DFT results

formula; space group; system; method; result
NaLa2FeO6; R-3; (11-20) plane strained biaxially by -1%; SevenNet-0 (machine-learned potential); "strain energy 0.716 meV/atom; average of the two in-plane principal stresses (tension taken as positive) -1.019 GPa"
Al4PAsSb2; I-4; -; MACE-MPA-0 (machine-learned potential); "elastic stiffness constant C44 43.51 GPa; ν_VRH 0.290; empirically estimated Vickers hardness 4.876 GPa; longitudinal sound speed in the polycrystalline material 5.404 km/s; aggregate shear-wave velocity VS 2.939 km/s; Debye temperature ΘD from the average sound velocity 332.1 K"
zinc-blende SiGe; F-43m; -1.6% biaxial strain in the (001) plane; GFN1-xTB (tight binding); mean atomic volume 22.8 Å³/atom
gamma-Ge3N4; Fd-3m; +2% biaxial strain in the (111) plane; DFT-LDA; theoretical energy band gap 1.67 eV